Computed values

Ta6Rh5Pt [Immm] | r²SCAN | 5d-projected local density of states at the Fermi level per eV per tantalum atom: 0.84 | 4d-projected local density of states at the Fermi level per eV per rhodium atom: 0.34 | 5d-projected local density of states at the Fermi level per eV per platinum atom: 0.19
TlCaGaO4 [Cmcm] | r²SCAN | ΔE_hull: 42 meV atom⁻¹ | cohesive energy per atom: 4.56 eV atom⁻¹ | theoretical density: 6.35 g/cm^3 | formation energy with SOC: -1.930 eV atom⁻¹
Ca4Pd3Ag [Pmm2] | r²SCAN | interband part of Im ε(ω) at a photon energy of 3 eV: 6.3 | interband part of Im ε(ω) at a photon energy of 5 eV: 3.8
Fr2KCeF6 [Fm-3m] | r2SCAN+U shifted to the HSE06 gap | lowest photon energy with direct absorption coefficient α_dir ≥ 10 μm⁻¹: 5.37 eV | direct absorption coefficient at 589 nm: 0.00 per μm | maximum theoretical PV efficiency for a 0.5-micrometer-thick absorber (direct absorption only): 0.0 %
Hf2V3Cr [R-3m] | r²SCAN | magnetization M: 0.33 μB per atom
LaYMg2 [P4/mmm] | r²SCAN | optical reflectivity R at 450 nm: 57 % | optical reflectivity R at 550 nm: 58 % | optical reflectivity R at 633 nm: 60 % | optical reflectivity R at 650 nm: 60 %
CsHgTaCl6 [P312] | r2SCAN+rVV10 | electron effective mass: 5.80 m₀
VFeNiAl [F-43m] | r²SCAN | interband part of Im ε(ω) at a photon energy of 0.5 eV: 2.7 | interband part of Im ε(ω) at a photon energy of 0.75 eV: 33 | interband part of Im ε(ω) at a photon energy of 1 eV: 33 | interband part of Im ε(ω) at a photon energy of 1.25 eV: 26 | interband part of Im ε(ω) at a photon energy of 1.5 eV: 34 | interband part of Im ε(ω) at a photon energy of 2 eV: 30
Pt8In2Bi [P4/mmm] | r²SCAN | bulk modulus K: 187 GPa
La2Pd6P [R-3m] | r²SCAN | main component V_zz of the EFG tensor at La: -1.97 ×10²¹ V/m² | EFG asymmetry parameter η at the La site: 0.00 | modulus of the lanthanum nuclear quadrupole coupling e²Qq/h: 9.84 MHz | maximum lanthanum nuclear quadrupole resonance (NQR) frequency: 2.11 MHz | main component V_zz of the EFG tensor at P: 0.55 ×10²¹ V/m² | EFG asymmetry parameter η at the P site: 0.00
Hf4GaGe [I422] | r²SCAN | optical reflectivity R at 450 nm: 43 % | optical reflectivity R at 550 nm: 42 % | optical reflectivity R at 633 nm: 43 % | optical reflectivity R at 650 nm: 44 %
Ca6BiSb3 [Cmc21] | r2SCAN+rVV10 | shortest Ca–Bi bond length: 3.02 Å | shortest Ca–Sb bond length: 3.09 Å